Computed values

At the BEEF-vdW on rev-vdW-DF2 geometries level, an ordered monolayer of the carboxylic acid C7H6O2 (R-COOH → RCOO* + ½ H2, R = phenyl) on pristine Ir(111) (molecules packed at 4.49 per nm², 2 to a cell) (remark: this kind of calculation missed its lab check; such changes were mostly too negative) shows a work-function modification Δϕ due to the coating of -2.18 eV.
At the BEEF-vdW on rev-vdW-DF2 geometries level, an ordered monolayer of the carboxylic acid C7H5F9O2 (R-COOH → RCOO* + ½ H2, R = 1H,1H,2H,2H-perfluorohexyl) on pristine Mo(110) (molecules packed at 2.86 per nm², 1 to a cell) (remark: this kind of calculation missed its lab check; such changes were mostly too negative; a carboxylate has bent over, and binds through its carbon too) shows a work-function modification Δϕ due to the coating of 0.81 eV.
At the r²SCAN+rVV10 on rev-vdW-DF2 geometries level, an ordered monolayer of the carboxylic acid C3H6O2 (R-COOH → RCOO* + ½ H2, R = ethyl) on pristine Ni(111) (molecules packed at 3.85 per nm², 1 to a cell) (remark: this kind of calculation missed its lab check; such changes were mostly too negative) shows a work-function modification Δϕ due to the coating of -1.30 eV.
According to r²SCAN+rVV10 on rev-vdW-DF2 geometries, an ordered monolayer of the amine C12H27N (R-NH2 → RNH2*, R = dodecyl) on clean ZrN(100) (molecules packed at 4.77 per nm², 1 to a cell) (remark: this kind of calculation missed its lab check; such changes were mostly too negative) has a work-function modification Δϕ due to the coating of -1.38 eV.